- alpha-alumina, La-Hf pair (La_{Al}–Hf_{Al}), charge +2, spin 1/2, about C1 symmetry, nucleus: O with 4 Al at 1.85 to 1.97 Å, 2.58 Å from the atom with the most spin: HSE06 ¹⁷O A-tensor eigenvalue of smallest magnitude 1.31 MHz, oxygen-17 hyperfine interaction tensor eigenvalue with the middle absolute value 1.34 MHz, oxygen-17 hyperfine interaction tensor eigenvalue farthest from zero -13.0 MHz, A_iso^core(¹⁷O) 3.75 MHz
- m-hafnium oxide, Nb-Lu pair (Nb_{Hf}–Lu_{Hf}), charge -1, spin 1/2, about C1 symmetry, nucleus: O with 1 Nb at 2.02 Å and 2 Hf at 2.07 to 2.12 Å, 2.02 Å from the atom with the most spin: HSE06 ¹⁷O A-tensor eigenvalue of smallest magnitude -3.75 MHz, oxygen-17 hyperfine interaction tensor eigenvalue with the middle absolute value 6.23 MHz, oxygen-17 hyperfine interaction tensor eigenvalue farthest from zero 8.60 MHz, A_iso^core(¹⁷O) 0.89 MHz
- monoclinic zirconia, substitutional Ti on the Zr site, charge -1, spin 1/2, about C1 symmetry, nucleus: O with 2 Zr at 2.04 to 2.06 Å and 1 Ti at 2.06 Å, 2.06 Å from the atom with the most spin: HSE06 ¹⁷O A-tensor eigenvalue of smallest magnitude 0.64 MHz, oxygen-17 hyperfine interaction tensor eigenvalue with the middle absolute value 3.71 MHz, oxygen-17 hyperfine interaction tensor eigenvalue farthest from zero 4.17 MHz, A_iso^core(¹⁷O) -1.00 MHz
- β-gallium oxide [C2/m, monoclinic], substitutional Cd on the Ga site, charge 0, spin 1/2, on the Ga site with 6 O at a mean 2.00 Å, about C1 symmetry, nucleus: O with 3 Ga at 1.86 to 2.07 Å and 1 Cd at 2.21 Å, 4.35 Å from the atom with the most spin: HSE06 ¹⁷O A-tensor eigenvalue of smallest magnitude -5.36 MHz, oxygen-17 hyperfine interaction tensor eigenvalue with the middle absolute value -5.42 MHz, oxygen-17 hyperfine interaction tensor eigenvalue farthest from zero -62.0 MHz, A_iso^core(¹⁷O) 16.2 MHz
- rock-salt magnesium oxide, Sc-Sc pair (Sc_{Mg}–Sc_{Mg}), charge +1, spin 1/2, about D2h symmetry, nucleus: O with 6 Mg at 2.09 to 2.10 Å, 4.71 Å from the atom with the most spin, mean of 2 alike: HSE06 ¹⁷O A-tensor eigenvalue of smallest magnitude -1.76 MHz, oxygen-17 hyperfine interaction tensor eigenvalue with the middle absolute value -1.79 MHz, oxygen-17 hyperfine interaction tensor eigenvalue farthest from zero -2.56 MHz, A_iso^core(¹⁷O) 0.10 MHz
- HfSiO4 [I41/amd], La on Hf's site next to interstitial H, charge +2, spin 1, about C1 symmetry, nucleus: O with 1 Si at 1.65 Å and 1 Hf at 2.09 Å, with the most spin: HSE06 (remark: the defect's images may have set the spin's place) ¹⁷O A-tensor eigenvalue of smallest magnitude 15.9 MHz, oxygen-17 hyperfine interaction tensor eigenvalue with the middle absolute value 16.4 MHz, oxygen-17 hyperfine interaction tensor eigenvalue farthest from zero -120 MHz, A_iso^core(¹⁷O) 38.4 MHz